The (100) surface plane of cubic LiBa4Ni intermetallic (F-43m) was studied in r2SCAN meta-GGA, where its surface energy equals 0.39 J/m².
Within evGW0 from r2SCAN, tetragonal strontium beryllium nitride (SrBe2N2) (I4/mcm) is found to have a minimum vertical QP gap in eigenvalue-only self-consistent GW with fixed W (evGW0) of 3.90 eV.
Within r2SCAN+rVV10, cubic HfOS (P2_13) is found to have a D_calc of 8.28 g/cm3, a formation energy ΔEcp relative to the most competing phases of -19 meV per atom and a crystal binding energy relative to isolated atoms of 7.06 eV per atom.
Within r2SCAN meta-GGA, the (211) surface plane of orthorhombic ZrWMo intermetallic (Imma) is found to have a surface energy of 2.91 J/m².
Y2Mn2O7 (Fd-3m) was studied in HSE06 hybrid DFT, where its calculated VBM–CBM gap equals 2.78 eV.
Within r2SCAN+U, monoclinic CaLaFeTaO6 (Pc) is found to have a G of 60 GPa and a Young's modulus of 160 GPa.
Within r2SCAN+U+rVV10, CuCrO4 (P-1) is found to have a largest atomic magnetic moment of 0.71 μB, a Js of 0.00 T and an energy of the lowest non-ferromagnetic order relative to the ferromagnetic state of -4 meV per magnetic atom.
Within r2SCAN meta-GGA, trigonal Re2BC (P-3m1) is found to have a bulk modulus B of 403 GPa.
GdCu8Cd3GaGe3Te4Se12 (Cm) was studied in r2SCAN+rVV10, where its volume equals 24.1 A^3/atom.
The (001) surface plane of monoclinic strontium magnesium selenide (Sr2Mg3Se5) (C2/m) was studied in r2SCAN+rVV10, where its surface energy equals 0.65 J/m².
Within r2SCAN meta-GGA, cubic Sc3Hf3Pd2Al4 intermetallic (F-43m) is found to have a bulk modulus B of 113 GPa.
tetragonal radium barium oxide (Ra4BaO5) (I4/m) was studied in r2SCAN+rVV10, where its G equals 34 GPa and its Young's modulus equals 88 GPa.
Within r2SCAN meta-GGA, tetragonal ordered AlAs0.5P0.5 (P-4m2) is found to have a D_calc of 3.06 g/cm3, a formation energy ΔEcp relative to the most competing phases of 7 meV per atom and a crystal binding energy relative to isolated atoms of 4.04 eV per atom.
orthorhombic Ni8Ir18Sn intermetallic (Immm) was studied in r2SCAN meta-GGA, where its E_form equals 0.04 eV per atom.
Within r2SCAN meta-GGA, HfZnGa2 (I4/mmm) is found to have a magnetic moment per atom of 0.00 μB per atom.
The (0001) surface of CuCd(OH)Cl2 (P-3m1) was studied in r2SCAN+rVV10, where its VBM depth below vacuum (semi-local functional) equals 8.30 eV and its electron affinity χ from a semilocal functional equals 7.63 eV.